Simulation summary

crystal	symmetry	system	method	remark	result
tiemannite (HgSe)	-	ε$_{biax}$ = +1.5% in the (001) plane	MACE-MPA-0 (machine-learned potential)	-	energy difference ΔE with respect to the unstrained lattice 1.407 meV/atom; direction-averaged in-plane stress σ$_{ip}$ (positive for tension) 0.483 GPa
LaCr$_{2}$BO$_{6}$	R32	sheared by +1.5% between the [1$\bar{1}$00] and [0001] axes	MACE-MPA-0 (machine-learned potential)	-	energy difference ΔE with respect to the unstrained lattice 0.254 meV/atom; shear stress 0.491 GPa
Si$_{5}$Ge$_{3}$	P$\bar{4}$3m	ε$_{biax}$ = -2.4% in the (111) plane	Tersoff (force field)	-	energy difference ΔE with respect to the unstrained lattice 15.95 meV/atom; direction-averaged in-plane stress σ$_{ip}$ (positive for tension) -5.225 GPa
LiMg6InO8	P4/mmm	+1.5% biaxial strain in the (110) plane	LAK	doubtful: it includes the strain energy of another functional's geometry	energy difference ΔE with respect to the unstrained lattice 9.153 meV/atom
HfZr2TiSi4	Pm	-1% uniaxial strain along [001]	PET-OMat-S (machine-learned potential)	-	energy difference ΔE with respect to the unstrained lattice 1.390 meV/atom; uniaxial tensile stress (negative in compression) -2.662 GPa
BaPbTi2O6	P4/mmm	-2.25% biaxial strain in the (001) plane, other dimensions held	SevenNet-0 (machine-learned potential)	-	energy difference ΔE with respect to the unstrained lattice 16.74 meV/atom; direction-averaged in-plane stress σ$_{ip}$ (positive for tension) -9.864 GPa
Pb$_{4}$SnSe$_{5}$	I4/mmm	ε$_{biax}$ = +1.5% in the (001) plane	DFT-PBEsol	-	energy difference ΔE with respect to the unstrained lattice 5.349 meV/atom; direction-averaged in-plane stress σ$_{ip}$ (positive for tension) 1.993 GPa
Ga$_{2}$AlPAs$_{2}$	P3m1	uniaxially strained by +2.4% along [0001], zero transverse strain	DFT-PBE	-	energy difference ΔE with respect to the unstrained lattice 5.563 meV/atom; uniaxial tensile stress (negative in compression) 3.213 GPa
spinel Mg$_{2}$VO$_{4}$	-	sheared by +1.2% between the [001] and [110] axes	MACE-MPA-0 (machine-learned potential)	-	energy difference ΔE with respect to the unstrained lattice 0.429 meV/atom; shear stress 1.048 GPa
cinnabar-type CdTe	P3121	+1.5% biaxial strain in the (0001) plane	PBE+D3(BJ)	-	energy difference ΔE with respect to the unstrained lattice 1.691 meV/atom; direction-averaged in-plane stress σ$_{ip}$ (positive for tension) 0.609 GPa
LiBO$_{2}$	P2$_{1}$/c	under uniaxial strain of -2.25% in the [001] direction	SevenNet-l3i5 (machine-learned potential)	doubtful: it relaxed to a cell whose proportions differ from the given one's by over 8%	energy difference ΔE with respect to the unstrained lattice 0.669 meV/atom; uniaxial tensile stress (negative in compression) -0.937 GPa
Mo$_{4}$S$_{3}$Te$_{5}$	Cm	under uniaxial strain of -1.5% in the [100] direction	rev-vdW-DF2	-	energy difference ΔE with respect to the unstrained lattice 0.853 meV/atom; uniaxial tensile stress (negative in compression) -0.776 GPa
In$_{3}$GaN$_{4}$	P$\bar{4}$3m	ε$_{biax}$ = +1.2% in the (110) plane	PET-OMat-S+D3(BJ) (machine-learned potential)	-	energy difference ΔE with respect to the unstrained lattice 3.475 meV/atom; direction-averaged in-plane stress σ$_{ip}$ (positive for tension) 3.150 GPa
PbSnSTe	Pmm2	ε$_{biax}$ = +0.5% in the (001) plane	SevenNet-l3i5 (machine-learned potential)	-	energy difference ΔE with respect to the unstrained lattice 0.277 meV/atom; direction-averaged in-plane stress σ$_{ip}$ (positive for tension) 0.274 GPa
SnSiGe2	P3m1	+1.5% uniaxial strain along [1-100]	MACE-MPA-0 (machine-learned potential)	-	energy difference ΔE with respect to the unstrained lattice 1.257 meV/atom; uniaxial tensile stress (negative in compression) 1.051 GPa
PbV$_{2}$O$_{6}$	C2/m	ε$_{biax}$ = +1.5% in the (001) plane	rev-vdW-DF2	-	energy difference ΔE with respect to the unstrained lattice 2.289 meV/atom; direction-averaged in-plane stress σ$_{ip}$ (positive for tension) 1.991 GPa
Fe$_{5}$Mo$_{3}$	Im$\bar{3}$m	ε$_{biax}$ = +3.6% in the (111) plane	SevenNet-l3i5 (machine-learned potential)	-	energy difference ΔE with respect to the unstrained lattice 39.64 meV/atom; direction-averaged in-plane stress σ$_{ip}$ (positive for tension) 13.02 GPa
GeSiO$_{4}$	Cmmm	under uniaxial strain of +2.4% in the [001] direction	DFT-PBEsol	-	energy difference ΔE with respect to the unstrained lattice 7.141 meV/atom; uniaxial tensile stress (negative in compression) 11.09 GPa
In$_{5}$AlP$_{6}$	Pm	ε$_{biax}$ = +0.5% in the (001) plane	DFT-PBE	-	energy difference ΔE with respect to the unstrained lattice 0.527 meV/atom; direction-averaged in-plane stress σ$_{ip}$ (positive for tension) 0.673 GPa
In$_{8}$P$_{3}$As$_{2}$Sb$_{3}$	Pm	ε$_{biax}$ = +3% in the (100) plane	DFT-PBEsol	doubtful	energy difference ΔE with respect to the unstrained lattice 15.83 meV/atom
In$_{6}$Se$_{5}$S	-	2D sheet, +1.2% in-plane biaxial strain	DFT (LDA)	-	energy difference ΔE with respect to the unstrained lattice 2.283 meV/atom; mean in-plane 2D stress (positive = tensile) 0.866 N/m
ScTaO$_{4}$	P2$_{1}$/c	ε$_{biax}$ = -1.2% in the (001) plane	PET-OMat-S (machine-learned potential)	-	energy difference ΔE with respect to the unstrained lattice 3.241 meV/atom; direction-averaged in-plane stress σ$_{ip}$ (positive for tension) -3.572 GPa
ScGaInAlO$_{6}$	Cm	under uniaxial strain of -0.8% in the [010] direction	DFT-PBEsol	-	energy difference ΔE with respect to the unstrained lattice 0.635 meV/atom; uniaxial tensile stress (negative in compression) -1.987 GPa
Pt$_{3}$NiSi$_{4}$	Pmc2$_{1}$	ε$_{biax}$ = +0.75% in the (001) plane	SevenNet-l3i5 (machine-learned potential)	-	energy difference ΔE with respect to the unstrained lattice 1.010 meV/atom; direction-averaged in-plane stress σ$_{ip}$ (positive for tension) 1.479 GPa